DFT results

crystal  symmetry  system  theory  result  lab value
HfTaC2  Pmmn  -  r2SCAN  ρ 13.57 g/cc; average distance from each atom to its closest neighbor 2.248 angstrom; a-axis length 3.208 angstrom; unit-cell parameter b 4.550 angstrom; lattice parameter c 6.429 angstrom; mean distance d_avg of the 6 nearest atoms from the Ta site 2.252 angstrom  Ta0.5Hf0.5C (alloy, rock salt, Fm-3m): density = 13.6 g/cm³ (X-ray diffraction)
orthorhombic Mn3Zn2Al  Cmmm  -  r2SCAN  ρ 6.493 g/cc; average distance from each atom to its closest neighbor 2.663 angstrom; a-axis length 3.868 angstrom; unit-cell parameter b 11.65 angstrom; lattice parameter c 3.660 angstrom; mean distance d_avg of the 12 nearest atoms from the Zn site 2.690 angstrom  -
cubic GeC7  P-43m  -  r2SCAN  ρ 4.556 g/cc; average distance from each atom to its closest neighbor 1.649 angstrom; a-axis length 3.851 angstrom; average distance from Ge to its 4 nearest neighbors 1.806 angstrom; average distance from C to its 4 nearest neighbors 1.652 angstrom  -
NiNb2O6  C2/m  -  HSE06  ρ 5.184 g/cc; average distance from each atom to its closest neighbor 1.858 angstrom; a-axis length 9.780 angstrom; unit-cell parameter b 3.725 angstrom; lattice parameter c 6.590 angstrom; lattice parameter β (conventional cell) 114.7 °  -
Nb3Pd  Pm-3n  -  r2SCAN  ρ 9.231 g/cc; average distance from each atom to its closest neighbor 2.664 angstrom; a-axis length 5.175 angstrom; mean distance d_avg of the 14 nearest atoms from the Nb site 3.007 angstrom  -
Rh4GaAlSn2  Pmmm  -  PBEsol  ρ 10.27 g/cc; average distance from each atom to its closest neighbor 2.698 angstrom; a-axis length 3.410 angstrom; unit-cell parameter b 4.199 angstrom; lattice parameter c 8.424 angstrom; mean distance d_avg of the 8 nearest atoms from the Rh site 2.707 angstrom  -
L12 Mn3Pt  Pm-3m  +1.2% uniaxial strain along [110]  r2SCAN  ρ 9.845 g/cc; average distance from each atom to its closest neighbor 2.754 angstrom; shortest Mn–neighbor distance in the first coordination shell 2.754 angstrom; longest Mn bond length in the first coordination shell 2.856 angstrom; mean ε_trans -0.672 %  -
In3Al2P2As3  R3m  -  r2SCAN  ρ 4.537 g/cc; average distance from each atom to its closest neighbor 2.498 angstrom; a-axis length 4.134 angstrom; lattice parameter c 50.84 angstrom; mean distance d_avg of the 4 nearest atoms from the As site 2.546 angstrom  -
orthorhombic ordered Ta0.5Nb0.5N  Fmmm  -  r2SCAN  ρ 9.869 g/cc; average distance from each atom to its closest neighbor 2.091 angstrom; a-axis length 8.299 angstrom; unit-cell parameter b 8.508 angstrom; lattice parameter c 8.632 angstrom; average distance from Nb to its 4 nearest neighbors 2.137 angstrom  -
scheelite-type lead tungsten oxide  -  -  HSE06  ρ 8.247 g/cc; average distance from each atom to its closest neighbor 1.921 angstrom; a-axis length 5.498 angstrom; lattice parameter c 12.12 angstrom; mean distance d_avg of the 8 nearest atoms from the Pb site 2.650 angstrom  density = 8.46 g/cm³ (given as specific gravity), a = 5.46, c = 12.05 Å (stolzite)
triclinic Ta2VRu3Co3Pt3  P-1  -  r2SCAN  ρ 15.06 g/cc; average distance from each atom to its closest neighbor 2.602 angstrom; a-axis length 5.264 angstrom; unit-cell parameter b 5.409 angstrom; lattice parameter c 6.560 angstrom; average distance from V to its 12 nearest neighbors 2.659 angstrom  -
MgCoGa  I4mm  -  PBEsol  ρ 5.982 g/cc; average distance from each atom to its closest neighbor 2.499 angstrom; a-axis length 3.018 angstrom; lattice parameter c 9.325 angstrom; mean distance d_avg of the 4 nearest atoms from the Co site 2.406 angstrom  -
orthorhombic scandium(III) phosphate  Cmmm  -  r2SCAN  ρ 4.048 g/cc; average distance from each atom to its closest neighbor 1.760 angstrom; a-axis length 6.209 angstrom; unit-cell parameter b 6.590 angstrom; lattice parameter c 2.805 angstrom; mean distance d_avg of the 6 nearest atoms from the P site 1.751 angstrom  ScPO4 (pretulite, I41/amd): density = 3.71 g/cm³ (calculated from X-ray cell)
monoclinic LaScInN3  P2/m  -  HSE06  ρ 6.646 g/cc; average distance from each atom to its closest neighbor 2.326 angstrom; a-axis length 6.038 angstrom; unit-cell parameter b 3.435 angstrom; lattice parameter c 8.209 angstrom; lattice parameter β (conventional cell) 90.44 °  -
PS2  C2/m  -  r2SCAN+D3(BJ)  ρ 2.762 g/cc; average distance from each atom to its closest neighbor 2.082 angstrom; a-axis length 12.98 angstrom; unit-cell parameter b 3.525 angstrom; lattice parameter c 5.424 angstrom; lattice parameter β (conventional cell) 112.9 °  -
tetragonal ScSi2TaO8  I-4m2  -  r2SCAN  ρ 5.481 g/cc; average distance from each atom to its closest neighbor 1.696 angstrom; a-axis length 6.485 angstrom; lattice parameter c 5.908 angstrom; mean distance d_avg of the 8 nearest atoms from the Sc site 2.195 angstrom  -
RbNa2H3  Immm  -  r2SCAN  ρ 2.030 g/cc; average distance from each atom to its closest neighbor 2.412 angstrom; a-axis length 3.874 angstrom; unit-cell parameter b 4.753 angstrom; lattice parameter c 11.95 angstrom; mean distance d_avg of the 8 nearest atoms from the Rb site 3.094 angstrom  -
tetragonal Ba4PbO5  I4  -  HSE06  ρ 6.758 g/cc; average distance from each atom to its closest neighbor 2.580 angstrom; a-axis length 8.579 angstrom; lattice parameter c 5.586 angstrom; mean distance d_avg of the 6 nearest atoms from the Ba site 2.749 angstrom  -
monoclinic PbCdSn2S4  P2/m  -  r2SCAN  ρ 5.919 g/cc; average distance from each atom to its closest neighbor 2.852 angstrom; a-axis length 7.049 angstrom; unit-cell parameter b 4.078 angstrom; lattice parameter c 7.092 angstrom; lattice parameter β (conventional cell) 109.4 °  -
Ba3SrZn2Bi2Sb2  Pm  -  r2SCAN  ρ 5.899 g/cc; average distance from each atom to its closest neighbor 3.025 angstrom; a-axis length 8.582 angstrom; unit-cell parameter b 4.693 angstrom; lattice parameter c 9.029 angstrom; lattice parameter β (conventional cell) 90.45 °  -
B2 IrAl  Pm-3m  +0.75% biaxial strain in the (110) plane  r2SCAN  ρ 13.45 g/cc; average distance from each atom to its closest neighbor 2.588 angstrom; shortest Al–neighbor distance in the first coordination shell 2.588 angstrom; longest Al bond length in the first coordination shell 2.611 angstrom; perpendicular strain ε_⊥ along the (110) normal -0.587 %  unstrained IrAl (Pm-3m): density = 13.709 g/cm³ (X-ray)
Cd6PbTe7  R3m  -  r2SCAN  ρ 5.717 g/cc; average distance from each atom to its closest neighbor 2.859 angstrom; a-axis length 4.650 angstrom; lattice parameter c 82.58 angstrom; mean distance d_avg of the 4 nearest atoms from the Pb site 3.144 angstrom  -
tetragonal W2TiC3  I4/mmm  -  r2SCAN  ρ 12.09 g/cc; average distance from each atom to its closest neighbor 2.114 angstrom; a-axis length 3.081 angstrom; lattice parameter c 13.07 angstrom; mean distance d_avg of the 6 nearest atoms from the W site 2.179 angstrom  -
trigonal NaK2I3  P-3m1  -  r2SCAN  ρ 3.272 g/cc; average distance from each atom to its closest neighbor 3.408 angstrom; a-axis length 4.846 angstrom; lattice parameter c 12.03 angstrom; mean distance d_avg of the 6 nearest atoms from the Na site 3.305 angstrom  -